First-principles data

Formula; System; Method; Remark; Longest O-O bond length within the adsorbate [Å]
O3 adsorbed on Ru(10-15) precovered with 1.8 PhEt per nm²; 1.69 nm² cell, PhEt: ethylbenzene; rev-vdW-DF2; "includes a transfer of charge that depends on the cell, and is probably overstated; an adsorbed state may be short-lived; only a state on top of the layer, and a chemisorbed one may have been missed; it may split as it lands"; 1.34